Simulation summary

Compound; Symmetry; System; experimental value; Functional; Result
CeNCl; P4/nmm; -; -; r2SCAN+rVV10; "density 5.88 g/cm³; energy above competing phases -84 meV/atom; cohesive energy 5.71 eV/atom"
K2PbSnO3; P21; -; -; r²SCAN; "density 4.87 g/cm³; cohesive energy 3.82 eV/atom"
KCuTe; P63/mmc; -; -; r2SCAN+rVV10; "density 4.56 g/cm³; energy above competing phases 2 meV/atom; cohesive energy 3.21 eV/atom"
Zn2Al; Cmmm; -; -; r²SCAN; "density 5.81 g/cm³; energy above competing phases 42 meV/atom; cohesive energy 2.13 eV/atom; states at Fermi level 0.28 per eV per atom"
RbLuHfO4; P2/m; -; -; r2SCAN+rVV10; "density 6.76 g/cm³; energy above competing phases 72 meV/atom; cohesive energy 6.70 eV/atom"
Ag2ZnSnS4; I-4; -; density = 4.822 g/cm³ (pirquitasite, X-ray density, natural mineral); r2SCAN+rVV10; "density 4.85 g/cm³; energy above competing phases 8 meV/atom; cohesive energy 3.46 eV/atom"
CsNa2Au3Bi2; P-3m1; -; -; r2SCAN+rVV10; "density 7.29 g/cm³; energy above competing phases 121 meV/atom; cohesive energy 2.70 eV/atom"
Ti2Ni3Ge; P63/mmc; -; -; r²SCAN; "density 7.45 g/cm³; energy above competing phases 87 meV/atom; cohesive energy 5.05 eV/atom; states at Fermi level 0.88 per eV per atom"
ThPN; Cmcm; -; -; HSE; density 8.31 g/cm³
LiSrH2I; Cmcm; -; -; r²SCAN; "density 3.70 g/cm³; energy above competing phases 44 meV/atom; cohesive energy 2.82 eV/atom"
Mn5Si3-type Y5Si3; -; -; density = 4.56 g/cm³ (X-ray); r²SCAN; "density 4.43 g/cm³; energy above competing phases -54 meV/atom; cohesive energy 5.11 eV/atom; states at Fermi level 0.51 per eV per atom"
monoclinic lithium stannate; -; -; density = 4.98 g/cm³ (β, single crystal, X-ray density, X-ray diffraction); r²SCAN; "density 5.03 g/cm³; energy above competing phases -45 meV/atom; cohesive energy 4.55 eV/atom"
Pb2(NO3)F3; Cm; -; -; r2SCAN+rVV10; "density 6.55 g/cm³; energy above competing phases 51 meV/atom; cohesive energy 4.05 eV/atom"
ZnIn2SiP4; I-42m; -; -; r²SCAN; "density 4.18 g/cm³; cohesive energy 3.42 eV/atom"
beryllium titanate; Amm2; -; -; r²SCAN; "density 2.97 g/cm³; energy above competing phases 103 meV/atom; cohesive energy 6.48 eV/atom"
YRuH3; Cmcm; -; -; r²SCAN; "density 6.39 g/cm³; energy above competing phases 17 meV/atom; cohesive energy 4.04 eV/atom; states at Fermi level 0.33 per eV per atom"
geikielite (magnesium metatitanate); R-3; no spin; MgTiO3 (hexagonal, R-3): density = 3.85 g/cm³ (298 K); r2SCAN+rVV10; "density 3.93 g/cm³; cohesive energy 6.35 eV/atom"
silver(I,III) oxide; F-43m; -; AgO (P21/c): density = 7.483 g/cm³ (298 K); r²SCAN; "density 6.54 g/cm³; energy above competing phases 357 meV/atom; cohesive energy 2.65 eV/atom; states at Fermi level 0.86 per eV per atom"
KAsBr4; Pnna; -; -; r2SCAN+rVV10; "density 3.73 g/cm³; energy above competing phases 40 meV/atom; cohesive energy 2.60 eV/atom"
Mg3Si6P8; P4332; -; -; r2SCAN+rVV10; "density 2.28 g/cm³; cohesive energy 4.09 eV/atom"
Cs2AuF; Cmcm; -; -; r2SCAN+rVV10; "density 5.86 g/cm³; cohesive energy 3.14 eV/atom"
SnP2S7; C2; -; -; r²SCAN; "density 2.41 g/cm³; energy above competing phases 15 meV/atom; cohesive energy 3.38 eV/atom"
Ca2Au3; I4/mmm; -; -; r²SCAN; "density 10.01 g/cm³; energy above competing phases 56 meV/atom; cohesive energy 3.64 eV/atom; states at Fermi level 0.42 per eV per atom"
beta-MoO3; P21/c; -; MoO3 (Pnma): density = 4.7 g/cm³ (298 K); r2SCAN+D4; density 4.53 g/cm³